Compound, Symmetry, Functional, Remark, net spin moment [Bohr magnetons per atom]
Ba3Tb2O5I2, P42/mnm, r2SCAN+rVV10, 4f moments left out, 0.00
LuAcCl6, Pmma, r2SCAN+rVV10, -, 0.00
Be3CoO4, I-42m, r2SCAN+U, -, 0.00
Ra4CuO5, I4/m, r2SCAN+rVV10, -, 0.00
Ti4Rh, I4/m, DFT-PBE, -, 0.00
dittmarite-type KMnPO4·H2O, -, r2SCAN+U, -, 0.00
FrAtBr, Cmmm, DFT-r2SCAN, -, 0.00
BaWO4, P4/nbm, PBE0, -, 0.00